Calculations on D022 titanium trialuminide with PBEsol+SOC yield a density of states within about 0.2 eV of the Fermi level of 0.437 states/eV per atom.